| crystal | symmetry | case | functional | remark | result |
|---|---|---|---|---|---|
| wurtzite GaN | - | As replacing N neighboring F replacing N, total magnetization (μB): 1 for q = +1, 0 for q = 0 | HISS + one-dimensional multiphonon theory with HSE06 coupling | one charge is never the lowest (negative U); from an extrapolated curve; such values missed their lab check badly, and real capture can be far faster | direct multiphonon capture cross-section at 300 K (hole capture at charge 0) 3.6e-20 cm² |
| clean Re(0001) | - | ordered monolayer of the amine C10H6F17N (R-NH2 → RNH2*, R = 1H,1H,2H,2H-perfluorodecyl), Γ = 3.81 molecules nm⁻², 1/cell | rev-vdW-DF2 | this kind of calculation missed its lab check | monolayer thickness (from the uncoated surface's top atom to the molecules', not counting H) 15.2 Å |
| β-Ga2O3 | C2/m | Li on Ga's site next to S on O's site, charge -1, spin 1/2, on the Ga site with 4 O at a mean 1.84 Å and the O site with 3 Ga at a mean 1.91 Å, about Cs symmetry, nucleus: Ga with 4 O at 1.79 to 1.88 Å, 3.36 Å from the atom with the most spin, mean of 2 alike | DD-PBE0 on HSE06 geometries | this charge is never the stable one | quadrupole coupling eQVzz/h of ⁶⁹Ga 23.1 MHz; net spin on the atom (in its Voronoi cell) -0.001 electrons |
| HfO$_2$ (amorphous) on MoS$_2$ (monolayer) | - | Hf atom (bonded to 5 O at 1.95 to 2.31 Å and 1 S at 2.52 Å; 2.3 Å from the defect's centre; 2.2 Å into the amorphous HfO2 from the interface) at an O vacancy (charge 0; 1.1 Å into the amorphous HfO2 from the interface) in a stack | HSE06 on HSE06+D3(BJ) geometries | one small model of the interface; includes a wider rearrangement of the stack; atoms move off their sites | intrinsic-atomic-orbital (IAO) charge of Hf (ground state) 1.38 e |
| monoclinic ZrO2 | P21/c | Si on Zr's site next to interstitial O, charge -2, at a 3-fold site of O, C1 symmetry | DFT-r2SCAN | - | mean distance from Si to 4 O neighbours (for the defect's Si, 72-site cell, one k-point) 1.653 Å; mean distance from O to 2 Zr neighbours (for the defect's O, 72-site cell, one k-point) 2.089 Å; net spin moment 0 μB |
| ordered Ga$_{0.75}$Al$_{0.25}$P | P$\bar{4}$3m | Pt replacing Ga, chemically ordered alloy | r2SCAN with HSE06 band edges | spin-orbit coupling matters here, and is left out; less sure for a partly filled d or f shell | transition level above valence band (+1/0) 0.60 eV; transition level below conduction band (+1/0) 1.68 eV; transition level above valence band (0/-1) 1.17 eV; transition level below conduction band (0/-1) 1.12 eV; transition level above valence band (-1/-2) 1.52 eV; transition level below conduction band (-1/-2) 0.76 eV |
| reaction AlBrI* → AlBr* + I* on Al-terminated D023-ZrAl$_3$(110) | - | - | harmonic transition-state theory on optB88-vdW//rev-vdW-DF2 | the same calculation in rev-vdW-DF2 missed its lab check on barriers | log10 of the forward rate constant in s⁻¹ (200 °C) 10.9; log10 of the forward rate constant in s⁻¹ (300 °C) 11.2; log10 of the forward rate constant in s⁻¹ (400 °C) 11.4; log10 of the backward rate constant in s⁻¹ (300 °C, per site at unit coverages) 11.6 |
| amorphous In-Ga mixed oxide with a molar In-to-Ga ratio of 2:1 | - | Ga atom (bonded to 5 O at 1.88 to 1.95 Å), defect-free quenched configuration #7 | HSE06 on r2SCAN geometries | such values missed their lab check; a learned potential made the glass | quadrupole coupling C_Q of ⁷¹Ga 21.2 MHz |
| clean Ir(111) | - | ordered monolayer of the phosphonic acid C8H19O3P (R-PO(OH)2 → RPO3* + H2, R = octyl) | optB88-vdW on rev-vdW-DF2 geometries | not checked against measurements; a thicker slab probably binds a little more strongly; a small difference, which magnifies errors | reaction energy per added molecule (on going from 3.93 to 4.49 per nm², negative if favourable) -2.2 eV; reaction energy per added molecule (on going from 4.49 to 5.24 per nm², negative if favourable) -1.6 eV |
| Ca-doped polar orthorhombic Hf$_{0.25}$Zr$_{0.75}$O$_2$ (Pca2₁) with Ca on 6.25% of cation sites and charge-compensating vacancies on 3.12% of O sites | - | fully relaxed, single Zr$_{23}$Hf$_7$Ca$_2$O$_{62}$ SQS | DFT-r2SCAN | not checked against measurements | Hill bulk modulus 199 GPa; Hill shear modulus 95 GPa |
| amorphous Ga-Zn mixed oxide with a molar Ga-to-Zn ratio of 1:2 | - | random atom, non-defective | HSE06 ΔSCF on r2SCAN geometries | not checked against measurements; a learned potential made the glass | core-level Ga 2p binding-energy shift (relative to its element's mean in the defect-free film, mean over 14 sites) -0.06 eV; core-level Ga 2p binding-energy shift (relative to its element's mean in the defect-free film, lowest of 14 sites) -0.61 eV; core-level Ga 2p binding-energy shift (relative to its element's mean in the defect-free film, highest of 14 sites) 0.48 eV; scatter (1σ) of the core-level Ga 2p binding-energy shift (over 14 sites) 0.32 eV; core-level O 1s binding-energy shift (relative to its element's mean in the defect-free film, mean over 56 sites) 0.01 eV; core-level O 1s binding-energy shift (relative to its element's mean in the defect-free film, lowest of 56 sites) -0.86 eV |
| Al(C$_2$H$_5$)$_3$* → Al(C$_2$H$_5$)$_2$* + C$_2$H$_5$* on the (111) face of Al$_3$Sc, Al/Sc-terminated, with 6.9 Cl nm⁻² preadsorbed | - | slab cell with a surface area of 1.16 nm² | harmonic transition-state theory on RPBE//rev-vdW-DF2 | the layer rearranges into a higher form than its reference, and a lower one may exist; may be too fast, as any rise to the separated fragments isn't counted; the reactant is unbound in this method, so this means little | log10 of the forward rate constant in s⁻¹ (200 °C) -5.9; log10 of the forward rate constant in s⁻¹ (300 °C) -3.1; log10 of the forward rate constant in s⁻¹ (400 °C) -1.1 |
| gaseous Ni(CO)2(NMe3) | - | name: dicarbonyl(trimethylamine)nickel | binary-encounter-Bethe (BEB) theory on G0W0 levels//ωB97X-D3(BJ) | not checked against measurements | electron-impact ionization rate coefficient (Maxwellian electrons, kT = 2 eV) 1.1e-15 m³/s; electron-impact ionization rate coefficient (Maxwellian electrons, kT = 3 eV) 5.7e-15 m³/s; electron-impact ionization rate coefficient (Maxwellian electrons, kT = 5 eV) 2.9e-14 m³/s; electron-impact ionization rate coefficient (Maxwellian electrons, kT = 10 eV) 1.4e-13 m³/s |
| 2H-MoS2 (P63/mmc) with Ge on 2.08% of the S sites (7.7×10²⁰ cm⁻³) | - | bulk layered crystal, periodic array of neutral dopants, at the undoped r2SCAN+rVV10 lattice, no spin-orbit coupling | LAK on r2SCAN+rVV10 geometries | not checked against measurements; one dopant per cell can't show mixed charge states | number of free carriers per dopant in the host's bands 0.00 |
| a-In–Ga–Zn–O with cation ratio In:Ga:Zn = 5:1:6 | - | In atom (bonded to 6 O; 2.69 Å from the defect) at interstitial H (charge -1; as a hydroxyl; nearest metals Zn at 2.6 Å, In at 2.7 Å, Ga at 2.8 Å, In at 2.9 Å and In at 2.9 Å) | DFT-r2SCAN | not checked against measurements; a learned potential made the glass; it may ionize in a larger cell; metals trap two of the electrons, and in HSE06 such forms are almost never as stable as charge +1; without the cell's charged background, about 0.2 eV higher per unit of positive charge; with the core hole its sign may differ | initial-state In 1s binding-energy shift (relative to its element's mean in the defect-free film) -0.04 eV; initial-state In 1s binding-energy shift (relative to the same atom without the defect) 0.10 eV |
| clean Cu(111) | - | O atom (bonded to C; one of 3 alike) of intact adsorbed tricarbonyl(1,3-cyclohexadiene)ruthenium, surface concentration Γ = 1.14 nm⁻² | RPBE ΔSCF on r2SCAN+rVV10 geometries | not checked against measurements; partly dissociated, with a bond stretched by over 18%; at best metastable, as a reacted form is lower | core-level O 1s binding-energy shift (relative to O bonded to C in gaseous Ru(chd)(CO)3, after adding the adsorbate-free surface's work function) -2.50 eV |